DFT results

Q: What does PBEsol give for BeOsSi in No. 107?
A: The volume per atom is 11.2 A^3/atom.

Q: What does r2SCAN give for delafossite YCuO$_2$ in No. 166 (-1% biaxial strain in the (11-20) plane)?
A: The a-axis length is 3.514 Å, the length of lattice vector c is 16.83 Å, the crystal density is 5.059 g/cm³, the mean nearest-neighbour distance is 1.914 Å, the smallest first-neighbour distance of yttrium is 2.265 Å and the longest Y bond length in the first coordination shell is 2.279 Å.
Experimentally, unstrained YCuO2 (delafossite, R-3m) has a = 3.533, c = 17.136 Å.